Computed values

- Ti3Mn2Rh [P4/mmm]: r2SCAN meta-GGA site-resolved magnetic moment (Mn) 1.09 Bohr magnetons, site-resolved magnetic moment (Rh) 0.04 Bohr magnetons
- cubic TaRhGe [F-43m, cubic]: r2SCAN meta-GGA energy separation between the two highest valence bands 0.00 eV